DFT results

Ho9CSb5O4 (P4/n) by r²SCAN → distance between the nearest holmium and oxygen atoms 2.19 Å, distance between the nearest holmium and carbon atoms 2.25 Å, distance between the nearest holmium and antimony atoms 3.07 Å
CePt3Si (P4mm) by r²SCAN → distance between the nearest platinum and silicon atoms 2.30 Å, distance between the nearest cerium and platinum atoms 2.99 Å
K3AcNp2Te6 (C2/m) by r²SCAN+rVV10 → distance between the nearest neptunium and tellurium atoms 3.19 Å, distance between the nearest actinium and tellurium atoms 3.31 Å, distance between the nearest potassium and tellurium atoms 3.45 Å
CrThO4(IO3)2 (P212121) by r²SCAN → distance between the nearest chromium and oxygen atoms 1.62 Å, distance between the nearest iodine and oxygen atoms 1.80 Å, distance between the nearest thorium and oxygen atoms 2.36 Å
Au2Sb (Cmcm) by r²SCAN → closest Au–Au contact distance 2.84 Å, distance between the nearest gold and antimony atoms 2.84 Å
La3Pd4Au2 (C2/m) by r²SCAN → closest Pd–Pd contact distance 2.67 Å, distance between the nearest palladium and gold atoms 2.70 Å, distance between the nearest lanthanum and palladium atoms 3.07 Å
Pb2BiUO8 (Cmmm) by r²SCAN → distance between the nearest uranium and oxygen atoms 2.05 Å, distance between the nearest lead and oxygen atoms 2.21 Å, distance between the nearest bismuth and oxygen atoms 2.29 Å
Y2MnNiAl4 (Amm2) by r²SCAN → distance between the nearest nickel and aluminum atoms 2.49 Å, distance between the nearest manganese and aluminum atoms 2.58 Å, distance between the nearest yttrium and nickel atoms 2.86 Å, distance between the nearest yttrium and manganese atoms 2.87 Å
Cs2Rb2BeSb2 (R-3m) by r²SCAN+rVV10 → distance between the nearest beryllium and antimony atoms 2.27 Å, distance between the nearest rubidium and beryllium atoms 3.71 Å, distance between the nearest cesium and antimony atoms 3.86 Å
NH4CdPO4·H2O (Pnma) by r²SCAN+rVV10 → distance between the nearest hydrogen and oxygen atoms 0.98 Å, distance between the nearest nitrogen and hydrogen atoms 1.03 Å, distance between the nearest phosphorus and oxygen atoms 1.52 Å, distance between the nearest cadmium and oxygen atoms 2.22 Å
Cs4NaNp3Se8 (R-3m) by r²SCAN+rVV10 → distance between the nearest neptunium and selenium atoms 2.86 Å, distance between the nearest sodium and selenium atoms 3.02 Å, distance between the nearest cesium and selenium atoms 3.51 Å
Dy(OH)2Cl (P21/m) by r²SCAN+rVV10 → distance between the nearest oxygen and hydrogen atoms 0.97 Å, distance between the nearest dysprosium and oxygen atoms 2.31 Å, distance between the nearest hydrogen and chlorine atoms 2.44 Å
C8H10N4O5 (P-1) by r²SCAN+rVV10 → distance between the nearest hydrogen and nitrogen atoms 1.01 Å, distance between the nearest carbon and hydrogen atoms 1.08 Å, distance between the nearest carbon and oxygen atoms 1.23 Å, distance between the nearest oxygen and nitrogen atoms 1.25 Å, distance between the nearest carbon and nitrogen atoms 1.33 Å, closest C–C contact distance 1.38 Å
C18H14F4N2O2 (P-1) by r²SCAN+rVV10 → distance between the nearest hydrogen and oxygen atoms 1.03 Å, distance between the nearest carbon and hydrogen atoms 1.08 Å, distance between the nearest carbon and nitrogen atoms 1.34 Å, distance between the nearest carbon and oxygen atoms 1.34 Å, distance between the nearest carbon and fluorine atoms 1.35 Å, closest C–C contact distance 1.38 Å
La2NiRh (Fm-3m) by r²SCAN → distance between the nearest lanthanum and nickel atoms 3.08 Å, distance between the nearest lanthanum and rhodium atoms 3.08 Å
ZnIn4Ga3 (C2/m) by r²SCAN → distance between the nearest zinc and gallium atoms 2.73 Å, closest Ga–Ga contact distance 2.74 Å, distance between the nearest indium and gallium atoms 2.84 Å